First-principles data

N12 predicts that a neutral Al-on-Zn antisite in BaZn2Al [R-3m] (32-atom cell) has an electronic density of states near the Fermi level (within about 0.4 eV) of 0.618 states/eV per atom.

hybrid DFT (HSE06) predicts that the (112̄0) facet of calcium hafnium oxide [R3̄] (8.3 Å film) has a calculated direct band gap of 5.278 eV.